Simulation summary

YScAlInN₄ (space group No. 25) was studied in SCAN (remark: doubtful: it includes the strain energy of another functional's geometry), where its formation energy referenced to the Pmm2 phases of YScIn₂N₄ and YScAl₂N₄ equals 21.34 meV atom⁻¹.